Simulation summary

DFT (r2SCAN) predicts that MgAl2SiN4 (space group Pmn21) has a frequency of the most intense Raman mode above 50 cm⁻¹ of 592 cm-1, a scattering efficiency S of the strongest band at Raman shifts above 50 cm⁻¹ of 9.5 10⁻⁹ per cm and steradian, a differential Raman cross-section per unit volume summed over all non-LO lines above 50 cm⁻¹ of 77.4 10⁻⁹ per cm and steradian, an integrated intensity of the strongest Raman mode normalized to the total spectral area of 12 % and a highest Γ-point phonon frequency without LO–TO splitting of 889 cm-1.